| Crystal | System | Theory | Remark | ¹⁷O C_Q [MHz] |
|---|---|---|---|---|
| amorphous-phase InGaZnO4 | O atom (bonded to 1 In, 1 Ga and 1 Zn; 2.67 Å from the defect) at an O vacancy holding one H (charge -1; as H on metal; the missing O was bonded to 1 In, 1 Ga and 2 Zn; nearest metals Zn at 1.9 Å, Zn at 2.1 Å, In at 2.7 Å, Ga at 2.7 Å and Zn at 3.1 Å) | HSE06 on r2SCAN geometries | such values missed their lab check; a learned potential made the glass; metals trap two of the electrons, and in HSE06 such forms are almost never as stable as charge +1 | 5.15 |